Calculated properties

scalar-relativistic Hartree-Fock predicts that an isolated neutral Ge–In atom pair (most stable electronic state found, E = 0 for the dissociated atoms) (remark: not checked against measurements) has an interatomic potential at 0.8 Å of 463.9 eV, an interatomic potential at 0.9 Å of 290.0 eV, an interatomic potential at 1 Å of 179.2 eV, an interatomic potential at 1.1 Å of 112.1 eV, an interatomic potential at 1.2 Å of 71.43 eV and an interatomic potential at 1.3 Å of 46.45 eV.
PBE0-D3(BJ)/SMD//B3LYP-D4 with no outer waters predicts that the aqueous conversion of [Ga(C2H5O7P2)(OH)(H2O)2]⁻ (trigonal bipyramidal, singlet, ligand bound by 2 phosphoryl O, protonated at alcohol O and phosphoryl O) to [Ga(C2H6O7P2)(OH)2]⁻ (tetrahedral, singlet, ligand bound by 2 phosphoryl O, protonated at alcohol O and phosphoryl O ×2) (balanced by liquid water; ligand, in any protonation state: 1-hydroxyethane-1,1-diphosphonate) (remark: not checked against measurements) has a ΔG⦵ at 25 °C of -5.4 kJ mol⁻¹.